Calculated properties

[PBE+D3(BJ)] CuPt-ordered Ga2AsSb (R3m), (11-20) surface, 8.5 Å film: E_vac − E_VBM = 4.72 eV